Calculated properties

crystal  symmetry  method  wavelength at the reflectance minimum [nm]  reflectance at the dip [%]
Ga2Pd2MgBa  P-3m1  r²SCAN  390  31